Boltzmann equation in r2SCAN+rVV10, with Se's mass set to 16 gives BeSeO₄ [I4̄] (temperature: 300, mass of: Se, mass: 16.0) a coherence fraction κ_C/(κ_P + κ_C) at 300 K from r2SCAN BTE calculations with one element's mass modified of 0.80 %, a r2SCAN BTE 4ph share of heat-carrying phonon scattering at T = 300 K with mass substitution on one element of 16.6 %, a mean free path above which phonons carry half of the heat at 300 K (Boltzmann transport equation, r²SCAN, altered mass for one element) of 25.6 nm, an a-axis lattice thermal conductivity κ_lat at 300 K with mass substitution on one element (r2SCAN, phonon BTE) of 19.33 W/m·K, a κ_l,b (300 K, BTE, r2SCAN, mass substitution on one element) of 19.33 W/m·K and a phonon thermal conductivity in the c direction at 300 K from the BTE with r2SCAN force constants and one element assigned a different mass of 17.53 W/m·K.

Boltzmann equation in r2SCAN+rVV10, with Cs's mass set to 39.1 gives Cs₃VTe₄ [Pnma] (temperature: 300, mass of: Cs, mass: 39.1) a coherence fraction κ_C/(κ_P + κ_C) at 300 K from r2SCAN BTE calculations with one element's mass modified of 48.00 %, a r2SCAN BTE 4ph share of heat-carrying phonon scattering at T = 300 K with mass substitution on one element of 27.0 %, a mean free path above which phonons carry half of the heat at 300 K (Boltzmann transport equation, r²SCAN, altered mass for one element) of 5.1 nm, an a-axis lattice thermal conductivity κ_lat at 300 K with mass substitution on one element (r2SCAN, phonon BTE) of 0.17 W/m·K, a κ_l,b (300 K, BTE, r2SCAN, mass substitution on one element) of 0.18 W/m·K and a phonon thermal conductivity in the c direction at 300 K from the BTE with r2SCAN force constants and one element assigned a different mass of 0.19 W/m·K.

Boltzmann equation in r2SCAN, with Ge's mass set to 118.7 gives InGeTaO₆ [P4₂nm] (temperature: 300, mass of: Ge, mass: 118.7) a coherence fraction κ_C/(κ_P + κ_C) at 300 K from r2SCAN BTE calculations with one element's mass modified of 3.96 %, a r2SCAN BTE 4ph share of heat-carrying phonon scattering at T = 300 K with mass substitution on one element of 3.5 %, a mean free path above which phonons carry half of the heat at 300 K (Boltzmann transport equation, r²SCAN, altered mass for one element) of 53.6 nm, an a-axis lattice thermal conductivity κ_lat at 300 K with mass substitution on one element (r2SCAN, phonon BTE) of 14.47 W/m·K, a κ_l,b (300 K, BTE, r2SCAN, mass substitution on one element) of 14.47 W/m·K and a phonon thermal conductivity in the c direction at 300 K from the BTE with r2SCAN force constants and one element assigned a different mass of 14.34 W/m·K.

Boltzmann equation in r2SCAN, with Hg's mass set to 112.4 predicts that ordered Hg₀.₅Zn₀.₅Te [I4̄2d] (temperature: 300, mass of: Hg, mass: 112.4) has a coherence fraction κ_C/(κ_P + κ_C) at 300 K from r2SCAN BTE calculations with one element's mass modified of 6.67 %, a r2SCAN BTE 4ph share of heat-carrying phonon scattering at T = 300 K with mass substitution on one element of 30.6 %, a mean free path above which phonons carry half of the heat at 300 K (Boltzmann transport equation, r²SCAN, altered mass for one element) of 55.9 nm, an a-axis lattice thermal conductivity κ_lat at 300 K with mass substitution on one element (r2SCAN, phonon BTE) of 1.61 W/m·K, a κ_l,b (300 K, BTE, r2SCAN, mass substitution on one element) of 1.61 W/m·K and a phonon thermal conductivity in the c direction at 300 K from the BTE with r2SCAN force constants and one element assigned a different mass of 1.72 W/m·K.